{"formula": "H-covered Si(001)-2×1", "case": "reaction Ge (second layer) + Si (top layer) → Ge (top layer) + Si (second layer) (direct exchange between the top two layers; the two bonded atoms swap places directly, with no adatom or vacancy to help), 2.36 nm² cell", "xc": "transition-state theory on HSE06-D3(BJ)//r2SCAN+rVV10", "remark": "not checked against measurements; a bare dimer is flat rather than buckled in some state; a higher saddle may lie on the way", "log10 of the rate constant in s⁻¹ at 400 °C": -12.9, "log10 of the rate constant in s⁻¹ at 600 °C": -6.6, "log10 of the rate constant in s⁻¹ at 800 °C": -2.6, "log10 of the rate constant in s⁻¹ at 1000 °C": 0.1}
{"formula": "amorphous TiO2 at 4.1 OH per nm² with surface O-MoO2Cl* formed via O-H* + MoO2Cl2 → O-MoO2Cl* + HCl", "case": "reaction MoO2Cl* + H2 → MoHO2* + HCl, 1.46 nm² of surface per supercell", "xc": "r2SCAN+rVV10", "remark": "one patch of a glass that a learned potential made; the precursor's own reaction is doubtful", "Bader net atomic charge of the reacting Mo at the saddle point [e]": 2.60, "Bader net atomic charge of the reacting Cl at the saddle point [e]": -0.55}
{"formula": "Co/1H-MoTe2 monolayer with one upper-face Te monovacancy (one Co atom, no substrate)", "xc": "RPBE on r2SCAN+rVV10 geometries", "remark": "the same calculation in r2SCAN+rVV10 missed its lab check", "adsorption energy at the most stable site, relative to the isolated atom (positive = bound) [eV]": 3.64, "energy at the penetration transition state, referenced to the free atom [eV]": -0.95, "energy at the global minimum site vs. adatom on the pristine sheet [eV]": -2.01, "energy of the penetration transition state referenced to the adatom on the pristine sheet [eV]": 0.68}
{"formula": "AlN (wurtzite), Mg content 16.7% and Ti content 16.7% of cation sites", "case": "stress-free, Al32Mg8Ti8N48 SQS supercell, one configuration, monodomain", "xc": "HSE06", "remark": "the same calculation in r2SCAN+rVV10 missed its lab check", "piezoelectric charge coefficient (d33) [pm/V]": 10.8, "piezoelectric charge coefficient (d31) [pm/V]": -4.0, "piezoelectric charge coefficient (d15) [pm/V]": -2.1, "d33,f of a substrate-clamped film along the c axis [pm/V]": 7.16}
{"formula": "dissociation of adsorbed N2H4 into adsorbed NH2NH and H on Ru(0001) with 1.3 preadsorbed ethylbenzene molecules per nm²", "case": "1.59 nm² cell, PhEt: ethylbenzene", "xc": "optB88-vdW//rev-vdW-DF2", "remark": "not checked against measurements", "energy change of the surface reaction, each species adsorbed on its own [eV]": -0.73}
{"formula": "F impurity at the fcc Cu Σ9 (221)[1-10] symmetric tilt GB", "case": "segregant areal density 1.3 nm^-2", "xc": "PBEsol", "remark": "the same calculation in r2SCAN missed its lab check", "segregation energy at the most stable site, relative to the most stable site in bulk Cu (negative = bound) [eV]": -0.71}
{"formula": "diamond cubic Si", "sg": "Fd-3m", "case": "Fe on Si's site, charge 0, spin 2, about Cs symmetry, nucleus: Fe with 4 Si at 2.39 to 2.44 Å, part of the defect and with the most spin", "xc": "HSE06", "remark": "transition-metal guests' couplings missed their lab check; the orbital term is left out, and may be large", "⁵⁷Fe hyperfine principal value of smallest magnitude [MHz]": -4.55, "⁵⁷Fe hyperfine principal value of intermediate magnitude [MHz]": -5.30, "⁵⁷Fe hyperfine A-tensor principal value (largest in magnitude) [MHz]": -8.44, "⁵⁷Fe Fermi contact hyperfine term due to core spin polarization [MHz]": -27.5}
{"formula": "gallium(III) nitride", "sg": "F-43m, No. 216", "case": "1/6[11-2](111) slip, glide set", "xc": "PBEsol on r2SCAN geometries", "remark": "not checked against measurements", "γ_usf with in-plane atomic positions held fixed and relaxation along the plane normal [mJ/m²]": 1775, "γ-surface energy at the full slip vector, atoms relaxed only perpendicular to the slip plane [mJ/m²]": -46.5}
{"formula": "gaseous SbF2", "case": "name: antimony difluoride", "xc": "ωB97X-D3(BJ)", "ω_1 (harmonic, 3 modes in ascending order) [cm^-1]": 206, "ω_2 (harmonic, 3 modes in ascending order) [cm^-1]": 625, "ω_3 (harmonic, 3 modes in ascending order) [cm^-1]": 646}
{"formula": "rs-GaN with 12.5% Ti and 4.17% charge-compensating vacancies on the cation sites", "case": "stress-free, Ga40Ti6N48 SQS supercell, one configuration", "xc": "HSE06 on r2SCAN+rVV10 geometries", "remark": "the same calculation in r2SCAN+rVV10 missed its lab check", "energy referenced to the wurtzite polymorph [meV per formula unit]": 696.2}
{"formula": "amorphous SiO2 with an amorphous Hf0.5Zr0.5O2 overlayer", "case": "mean line of the regular Zr atoms inside the amorphous Hf0.5Zr0.5O2 in a stack", "xc": "HSE06 ΔSCF", "remark": "one small model of the interface", "Zr 3d binding energy relative to gas-phase ZrF4 (solid referenced to the valence band maximum of amorphous Hf0.5Zr0.5O2, gas to the vacuum level) [eV]": -11.94}
{"formula": "the aqueous cleavage of the Si-O bond of SiF3-OSi(OSiH3)3 (a cluster model of SiO2) by HF", "case": "3 further explicit waters, etchant at 1 mol/L, associative path", "xc": "ωB97M-V/SMD//B3LYP-D4", "remark": "this method missed its lab check", "gas-phase electronic contribution to the activation free energy at 25 °C [kJ mol⁻¹]": 68.2, "continuum solvation contribution to the Gibbs energy of activation at 25 °C [kJ mol⁻¹]": -37.3, "ΔZPE‡ at 25 °C [kJ mol⁻¹]": -2.5, "thermal contribution to the activation enthalpy (excluding zero-point energy) at 25 °C [kJ mol⁻¹]": -2.5, "activation entropy term −TΔS‡ at 25 °C [kJ mol⁻¹]": 6.0}